CHf<sub>2</sub>N<sub>2</sub>Nb<sub>2</sub> in Imm2, #44, (100) surface, film 4.4 angstroms in thickness
functional: r2SCAN
electron work function: 3.15 eV

Cd<sub>2</sub>MgSe<sub>2</sub>Te in P3m1, #156, (11-20) surface, film 4.4 angstroms in thickness
functional: r2SCAN
surface energy: 0.30 J/m^2

ordered Mg<sub>0.5</sub>Hg<sub>0.5</sub>Se in Cm, #8
functional: PBEsol
volume: 27.5 Å³ per atom

N<sub>6</sub>TiZr<sub>5</sub> in C2/m, #12
functional: r2SCAN+SOC
density of electronic states g(E) within roughly 0.4 eV on either side of the Fermi level: 0.376 states/eV per atom

ordered Cs<sub>0.2</sub>Rb<sub>0.8</sub>I in Immm, #71, tellurium on the iodine site (site 1 of 3), sublattice concentration 1/15
functional: HSE06
a-axis length: 9.234 Å
lattice constant b: 26.64 Å
lattice parameter c: 5.318 Å
average distance from the dopant site to its 6 nearest neighbors: 3.794 Å
ΔV<sub>atom</sub>/V<sub>atom</sub>: 0.155 %

Sr8RhAu2 in C2/m, Ag substituting for Au, 1 in 6
functional: r2SCAN
density of electronic states g(E) within roughly 0.4 eV on either side of the Fermi level: 0.669 states/eV per atom

D024 Pt<sub>3</sub>Zr, (0001) surface, film 20.8 angstroms in thickness
functional: PBEsol
surface energy: 2.12 J/m^2

MoSi2-type Ti2Pd in I4/mmm, As substituting for Ti, 1 in 18
functional: r2SCAN
density of electronic states g(E) within roughly 0.4 eV on either side of the Fermi level: 0.746 states/eV per atom

β-Cl<sub>3</sub>CrRb
functional: SOGGA
remark: not the ground state
maximum atom-resolved spin moment: 3.632 Bohr magnetons

AsB<sub>3</sub>N<sub>2</sub> in P3m1, #156, tellurium on the arsenic site (site 2 of 2), sublattice concentration 1/8
functional: HSE12s
remark: doubtful
density of electronic states g(E) within roughly 0.4 eV on either side of the Fermi level: 0.139 states/eV per atom

AgInSrZn<sub>2</sub> in Imm2, #44, (100) surface, film 8.7 angstroms in thickness
functional: r2SCAN+SOC
density of electronic states g(E) within roughly 0.2 eV on either side of the Fermi level: 0.536 states/eV per atom

MgCdHg2Se4 in I-42m, Zn substituting for Cd, 1 in 4
functional: HSE06
computed largest eigenvalue gap in the neighborhood of the Fermi level: 1.117 eV
computed energy of the lowest unoccupied state relative to the highest occupied state: 1.117 eV

CsCl-type RuTi
functional: OFR2
density of electronic states g(E) within roughly 0.4 eV on either side of the Fermi level: 0.270 states/eV per atom

CdTe<sub>3</sub>Zn<sub>2</sub> in Cmc2<sub>1</sub>, #36
functional: r2SCAN+SOC
m<sub>e</sub>*: 0.10 m0

Al<sub>2</sub>B<sub>6</sub>Fe<sub>6</sub>Ga in C2/m, #12
functional: PBEsol+DMFT
largest long-lived d-shell local moment in the paramagnetic state: 0.758 Bohr magnetons
largest unscreened (instantaneous) d-shell local moment: 1.812 Bohr magnetons
mass enhancement factor: 2.225

Cd<sub>3</sub>K<sub>2</sub>P<sub>4</sub>Sn in P1, #1, neutral copper interstitial, 30-atom supercell, referenced to the pure elements
functional: r2SCAN
defect formation enthalpy ΔH<sub>f</sub>: 1.00 eV